DFT results

Within r²SCAN+rVV10, the reaction HfH* + 3 F* → Hf vacancy + HfHF3(g) at a top Hf atom (originally bonded to already come out onto the surface, 6.3 Å from its site, and has 6 F) on HfO2(-111) (monoclinic, fluorinated surface, 18.3 F/nm²) (in a rebuilt form of the surface, 1.31 nm² cell) (remark: not checked against measurements; the surface has many rebuilt forms, and lower ones may exist; the surface is metastable, as it has a lower form) is found to have a ΔE_des of the etch product of 2.75 eV.
The reaction Al(HCOO)3* → Al vacancy + Al(HCOO)3(g) at a top Al atom (originally bonded to 3 O and 3 F) on (0001) surface of fluorinated α-Al2O3, 15.3 F atoms/nm² (1.37 nm² cell) was studied in rev-vdW-DF2//r²SCAN+rVV10 (remark: not checked against measurements), where its ΔE_des of the etch product equals 2.57 eV.